First-principles data

crystal & symmetry & case & theory & ⟨d$_{NN}$⟩ [Å] & ⟨d$_{NN}$⟩ (Hf site, 14-fold coordination) [Å] \\
\hline
Hf$_3$Sn & Pm-3n, cubic & with the lattice vectors of Ta$_3$Sn & DFT-r2SCAN & 2.725 & 3.076 \\